DFT results

formula & system & theory & remark & min. nonbonded d(Si···Co), Si in adsorbate, Co in surface [Å] & largest change in Si-F bond length on adsorption [Å] \\
\hline
SiF$_4$ on bare CoSi$_2$(111) terminated by a Si-Co-Si trilayer & molecular adsorption, coverage 0.91 nm⁻² & r2SCAN+rVV10 & at best metastable, as a reacted form is lower in r2SCAN+rVV10 & 4.22 & 0.002 \\